DFT results

* Ru (ruthenium metal) (P6₃/mmc, No. 194), suspended (0001)-oriented film, 1.07 nm in thickness,, 5 atomic layers thick, top surface covered by an ordered chlorine overlayer at 7.9 atoms nm⁻², T = 300 K, current ∥ [112̄0]: DFT-r2SCAN (remark: not checked against measurements; the adsorbed atoms are so close that they probably repel and overlap) ballistic conductance per width G/W at -0.2 eV relative to the Fermi level 17.4 G₀/nm, ballistic conductance per width G/W at -0.1 eV relative to the Fermi level 18.1 G₀/nm, ballistic conductance per width G/W at +0.1 eV relative to the Fermi level 19.0 G₀/nm, ballistic conductance per width G/W at +0.2 eV relative to the Fermi level 19.5 G₀/nm
* InGaZnO₄ (R3m) containing 1.4×10²¹ cm⁻³ of Sb_Zn defects (11.1% of Zn sites), crystalline, separate Ga and Zn layers, periodic dopants (q = 0), undoped r2SCAN cell, w/o SOC: LAK on r2SCAN geometries (remark: not checked against measurements) conduction band edge shift ΔEc on doping (lowest split level) -1.082 eV, CB-edge spectral weight in the lowest split level 41 %, shift of the second-lowest split CBM level upon doping 0.551 eV, spectral weight of the second-lowest level formed by splitting of the conduction band edge Ec 57 %
* amorphous Ga-Zn-O with Ga:Zn = 5:1, Ga atom (bonded to 4 O; to 5 O without the defect; 3.65 Å from the defect) at an O vacancy holding one H (charge +1; as H on metal; the missing O was bonded to 3 Ga; nearest metals Ga at 1.8 Å, Ga at 2.0 Å, Ga at 2.0 Å, Zn at 3.2 Å and Ga at 3.4 Å): DFT-r2SCAN (remark: such values missed their lab check; a learned potential made the glass; includes a lasting rearrangement of the glass; the sign means little, as η is near 1) quadrupole interaction constant C_Q of the ⁷¹Ga nucleus -13.7 MHz, quadrupolar asymmetry parameter ηQ 0.93
* [Sn(C₂H₄O₇P₂)(H₂O)₂]²⁻ anion in water, distorted seesaw, singlet, ligand bound by 2 phosphoryl O, protonated at alcohol O; ligand, in any protonation state: 1-hydroxyethane-1,1-diphosphonate: ωB97M-V/SMD//B3LYP-D4 with no outer waters lowest Wiberg bond order from Sn to the ligand's phosphoryl O 0.50, highest Wiberg bond order from Sn to the ligand's phosphoryl O 0.51, lowest Sn–H2O bond order (Wiberg) 0.22, maximum Sn–OH₂ Wiberg bond index 0.25
* Si(001)/Si₄O₅N₂ system, Si dangling bond (backed by three Si, a model of the Pb1 centre) with added Cl near the interface, 1.1 Å from interface 2 on the Si side: HISS (remark: one site in one model; the site was built around H, so may be tight; a lower structure may be missing; not checked against measurements) binding energy Eb referenced to an isolated Cl atom, positive for a bound state, with the defect charge unchanged at 0 2.60 eV, binding energy Eb with respect to a free Cl atom (EF at the Si VBM, Eb > 0 if bound) 2.38 eV, binding energy referenced to a single Cl atom in vacuum (Fermi level midway between the Si VBM and CBM, positive for exothermic binding) 2.60 eV, E_bind (isolated Cl atom reference, EF = E_CBM(Si), > 0 if bound) 2.60 eV
* hydroxylated monoclinic ZrO₂(1̄11) with 4.5 bridging OH nm⁻², reaction MoCp2H2 → MoH(C5H5)2* + H* (MoCp2H2 = bis(cyclopentadienyl)dihydridomolybdenum), supercell area of 1.33 nm²: rev-vdW-DF2//r2SCAN+rVV10 (remark: r2SCAN+rVV10 missed its lab check on barriers) transition-state energy referenced to the reactants at infinite separation 1.43 eV
* single Re adatom on freestanding single-layer h-BN with an N-centred tetravacancy (central N and its three neighbours removed): r2SCAN+rVV10 (remark: this method missed its lab check) E_f at the lowest-energy site (μ_Re = bulk Re) -2.25 eV, relative energy of the deepest site (zero: adatom on pristine sheet) -9.99 eV
* clean Co(0001) single-crystal surface, ordered monolayer of the carboxylic acid C12H24O2 (R-COOH → RCOO* + ½ H2, R = undecyl): r2SCAN+rVV10 on rev-vdW-DF2 geometries (remark: not checked against measurements; a small difference, which magnifies errors) ΔE_rxn per additional molecule for a coverage change from 3.81 to 4.76 nm⁻² (exothermic if negative) -2.1 eV, ΔE_rxn per additional molecule for a coverage change from 4.76 to 5.44 nm⁻² (exothermic if negative) -1.8 eV
* α-Al2O3 (R-3c), C on Al's site, in its lowest form at each charge: DFT-HSE06 (remark: not checked against measurements) variation in defect formation energy with Fermi level at the top of the valence band, charge state -1, isotropic volume change of -1.5% 36 meV, variation in defect formation energy with Fermi level at the top of the valence band, charge state -1, isotropic volume change of +1.5% -47 meV, ΔE_form (-2% biaxial strain, (001) plane, q = -1, EF at VBM) -138 meV, ΔE_form (+2% biaxial strain, (001) plane, q = -1, EF at VBM) -149 meV, change in defect formation energy at -1% strain under uniaxial stress along [100], charge state -1, Fermi level at the VBM -23 meV, change in defect formation energy at +1% strain under uniaxial stress along [100], charge state -1, Fermi level at the VBM -25 meV
* the reaction Hf(NH)Br2* → Hf(HBr)NBr* on Hf/N-terminated HfN(100): optB88-vdW//rev-vdW-DF2 (remark: this method puts whole depositions too far uphill; the program warned about an electronic state) reaction energy at infinite separation of the adsorbed species 2.91 eV
* the gas-phase dissociative electron attachment e⁻ + CF3CF=CH2 → CF3CFCH⁻ + H, parent molecule: 2,3,3,3-tetrafluoropropene: ωB97M-V//ωB97X-D3(BJ) (remark: not checked against measurements) minimum energy thermochemically required for the reaction at 0 K 2.60 eV
* monoclinic HfO2 (P21/c), Sc on Hf's site next to interstitial H, charge 0, C1 symmetry, atom: the defect's H, with 1 O and 1 Sc as neighbours: DFT-r2SCAN on-site force constant along the stiffest axis (all other atoms fixed) 39.2 eV/Å², self-force constant along the middle principal axis with the rest of the lattice frozen 3.21 eV/Å², on-site force constant along the softest direction (all other atoms fixed) 2.52 eV/Å², harmonic ZPE(H) − ZPE(D) 89 meV